Simulation summary

HSE06 on r2SCAN geometries run on a-InGaO (In:Ga = 1:1), O atom (bonded to 2 In and 1 Ga; 2.71 Å from the defect) at interstitial H (charge -1; as H on metal; nearest metals Ga at 1.5 Å, Ga at 2.6 Å, Ga at 2.9 Å, In at 2.9 Å and Ga at 3.0 Å) (remark: such values missed their lab check; a learned potential made the glass; usually not the lowest form at this charge; includes a lasting rearrangement of the glass) finished: ¹⁷O quadrupolar coupling constant C_Q = 7.07 MHz
r2SCAN run on amorphous Ga-Zn oxide (Ga:Zn = 1:1), O atom (bonded to 1 Ga and 2 Zn; 3.48 Å from the defect) at an O vacancy with one H 4.0 Å away (charge -1; as H on metal; the missing O was bonded to 2 Ga and 2 Zn; the metals nearest to the vacant site are Ga at 1.3 Å, Zn at 1.8 Å, Zn at 2.1 Å, Zn at 3.2 Å and Zn at 3.4 Å) (remark: such values missed their lab check; a learned potential made the glass; metals trap two of the electrons) finished: ¹⁷O quadrupolar coupling constant C_Q = 4.31 MHz, quadrupolar asymmetry parameter η_Q = 0.54
LAK on r2SCAN geometries run on amorphous mixed oxide of indium, gallium and zinc in the atomic proportions 1:3:2, O atom (bonded to 1 In and 2 Zn; to 1 In and 3 Zn without the defect; 3.45 Å from the defect) at an O vacancy with one H 3.9 Å away (charge -1; as H on metal; the missing O was bonded to 2 Ga and 1 Zn; the metals nearest to the vacant site are Zn at 1.2 Å, Ga at 1.8 Å, Ga at 2.2 Å, Zn at 3.1 Å and Zn at 3.6 Å) (remark: such values missed their lab check; a learned potential made the glass; metals trap two of the electrons, and in HSE06 such forms are almost never as stable as charge +1; includes a lasting rearrangement of the glass) finished: ¹⁷O quadrupolar coupling constant C_Q = -5.37 MHz
r2SCAN run on a-InGaO (In:Ga = 1:2), O atom (bonded to 1 In and 2 Ga; 3.64 Å from the defect) at interstitial H (charge -1; as a hydroxyl; nearest metals Ga at 2.4 Å, Ga at 2.5 Å, Ga at 2.5 Å, In at 2.9 Å and Ga at 3.2 Å) (remark: such values missed their lab check; a learned potential made the glass; metals trap two of the electrons, and in HSE06 such forms are almost never as stable as charge +1) finished: ¹⁷O quadrupolar coupling constant C_Q = 5.56 MHz, quadrupolar asymmetry parameter η_Q = 0.54
HSE06 on r2SCAN geometries run on amorphous Ga-Zn oxide (Ga:Zn = 2:1), O atom (bonded to 2 Ga and 1 Zn; 2.64 Å from the defect) at an O vacancy (charge +2; the missing O was bonded to 3 Ga and 1 Zn; nearest metals Ga at 2.4 Å, Ga at 2.4 Å, Ga at 2.5 Å, Zn at 2.7 Å and Zn at 3.0 Å) (remark: such values missed their lab check; a learned potential made the glass; includes a lasting rearrangement of the glass) finished: ¹⁷O quadrupolar coupling constant C_Q = 6.41 MHz
LAK on r2SCAN geometries run on amorphous mixed oxide of indium, gallium and zinc in the atomic proportions 1:4:1, O atom (bonded to 2 Ga and 1 Zn; 3.99 Å from the defect) at an O vacancy holding one H (charge +1; as H on metal; the missing O was bonded to 3 Ga; nearest metals Ga at 1.8 Å, Ga at 2.0 Å, Ga at 2.5 Å, Ga at 3.4 Å and In at 3.6 Å) (remark: such values missed their lab check; a learned potential made the glass) finished: ¹⁷O quadrupolar coupling constant C_Q = 5.33 MHz
LAK on r2SCAN geometries run on a-InGaO (In:Ga = 1:5), O atom (bonded to 1 In and 2 Ga; to 1 In and 1 Ga without the defect; 2.52 Å from the defect) at an O vacancy holding one H (charge -1; as H on metal; the missing O was bonded to 4 Ga; nearest metals Ga at 1.4 Å, Ga at 1.8 Å, Ga at 2.3 Å, Ga at 2.5 Å and Ga at 3.3 Å) (remark: such values missed their lab check; a learned potential made the glass; it may ionize in a larger cell; metals trap two of the electrons, and in HSE06 such forms are almost never as stable as charge +1) finished: ¹⁷O quadrupolar coupling constant C_Q = 5.94 MHz
LAK on r2SCAN geometries run on a-GaZnO (Ga:Zn = 1:2), O atom (bonded to 1 Ga and 3 Zn; 3.11 Å from the defect) at interstitial H (charge +1; as a hydroxyl; nearest metals Ga at 2.4 Å, Zn at 2.5 Å, Zn at 2.5 Å, Zn at 2.7 Å and Zn at 2.7 Å) (remark: such values missed their lab check; a learned potential made the glass; includes a lasting rearrangement of the glass) finished: ¹⁷O quadrupolar coupling constant C_Q = -2.87 MHz
LAK on r2SCAN geometries run on a-InZnO (In:Zn = 1:1), O atom (bonded to 3 In and 1 Zn; 2.86 Å from the defect) at interstitial H (charge +1; as a hydroxyl; nearest metals Zn at 2.5 Å, In at 2.6 Å, In at 2.6 Å, In at 2.7 Å and In at 3.1 Å) (remark: such values missed their lab check; a learned potential made the glass; includes a lasting rearrangement of the glass) finished: ¹⁷O quadrupolar coupling constant C_Q = -2.83 MHz
HSE06 on r2SCAN geometries run on a-InZnO (In:Zn = 5:1), O atom (bonded to 4 In; 3.97 Å from the defect) at an O vacancy (charge +2; the missing O was bonded to 4 In; nearest metals In at 2.2 Å, In at 2.2 Å, In at 2.4 Å, In at 2.4 Å and In at 3.0 Å) (remark: such values missed their lab check; a learned potential made the glass; the sign means little, as η is near 1) finished: ¹⁷O quadrupolar coupling constant C_Q = -2.03 MHz
HSE06 on r2SCAN geometries run on amorphous mixed oxide of indium, gallium and zinc in the atomic proportions 3:2:1, O atom (bonded to 3 In and 1 Zn; to 3 In and 2 Zn without the defect; 2.19 Å from the defect) at an O vacancy holding one H (charge +1; as H on metal; the missing O was bonded to 2 In, 1 Ga and 1 Zn; nearest metals Ga at 1.8 Å, Zn at 2.1 Å, In at 2.2 Å, In at 2.5 Å and In at 3.4 Å) (remark: such values missed their lab check; a learned potential made the glass) finished: ¹⁷O quadrupolar coupling constant C_Q = -3.61 MHz
HSE06 on r2SCAN geometries run on amorphous Ga2O3 (a-Ga2O3), O atom (bonded to 3 Ga; 2.50 Å from the defect) at an O vacancy holding one H (charge +1; as H on metal; the missing O was bonded to 3 Ga; nearest metals Ga at 1.7 Å, Ga at 1.9 Å, Ga at 2.8 Å, Ga at 2.9 Å and Ga at 3.2 Å) (remark: such values missed their lab check; a learned potential made the glass) finished: ¹⁷O quadrupolar coupling constant C_Q = 6.16 MHz